{"compound": "Dy15O25Tl", "space_group": "P1", "system": "start: r²SCAN", "method": "G0W0 from r²SCAN", "remark": "4f levels left out", "lowest direct E_g^QP (G0W0 from r2SCAN) [eV]": 4.78, "offset of the smallest direct gap above the band gap in G0W0 starting from r2SCAN [eV]": 0.08}
{"compound": "rock-salt BaS", "space_group": "Fm-3m", "system": "start: r²SCAN", "method": "G0W0 from r²SCAN", "lowest direct E_g^QP (G0W0 from r2SCAN) [eV]": 4.03, "offset of the smallest direct gap above the band gap in G0W0 starting from r2SCAN [eV]": 0.13, "experimental value": "smallest direct gap 3.94 eV (NaCl type, single crystal, 2 K, direct gap at X point)"}